Compound  Space group  Method  Result
Li3Ni3MnO8  C2/m, monoclinic  PBE+U  magnetic moment 0.40 Bohr magnetons per atom
Sn3Ge5  P-43m  PBEsol  theoretical Vickers hardness (Hv, empirical model) 5.087 GPa; isotropic aggregate VP 4.282 km/s; polycrystalline transverse sound velocity 2.473 km/s; θD from elastic constants 272.1 K